## Cl_O in amorphous In-Ga-Zn-O (In:Ga:Zn = 1:3:6), E_F at CBM, vs. ½Cl2 and ½O2, original O-site coordination: 1 Ga (1.82 Å) + 2 Zn (1.87, 1.94 Å)
HSE06 (relaxed in HSE06) results
remark: a learned potential made the glass; not checked against measurements; one site in one model; the ion has left its site, so it's more like an interstitial near a neutral vacancy
formation energy at charge -1: 2.24 eV